Computed values

## LiN (Immm)
DFT (r2SCAN) results
absorption of a small sphere in water (400 to 700 nm): 53 μm²/μm³
absorption of a small sphere in water (700 to 1350 nm): 6.1 μm²/μm³

## Mg4Ir2SnSi (P-6m2)
DFT (r2SCAN) results
absorption of a small sphere in water (400 to 700 nm): 19 μm²/μm³
absorption of a small sphere in water (700 to 1350 nm): 5.0 μm²/μm³

## Sc3Ru2Si4 (C2/m)
DFT (r2SCAN) results
absorption of a small sphere in water (400 to 700 nm): 15 μm²/μm³
absorption of a small sphere in water (700 to 1350 nm): 5.7 μm²/μm³

## BaRhGe2 (Cmcm)
DFT (r2SCAN) results
absorption of a small sphere in water (400 to 700 nm): 23 μm²/μm³
absorption of a small sphere in water (700 to 1350 nm): 7.5 μm²/μm³